According to PBEsol, monoclinic N7 Nb1 Ta6 in Pm has a density of states within about 0.4 eV of the Fermi energy of 0.075 states/eV per atom.